Computed values

r2SCAN+rVV10 run on Cd2Cs4GeSiTe8 (Pca21, orthorhombic), (1 0 0) face (remark: perhaps lowered by a distortion) finished: E_surf = 0.35 J m⁻²
GGA-PBEsol run on GaCu2Sr (R-3m, rhombohedral), (0001) face finished: E_surf = 0.84 J m⁻²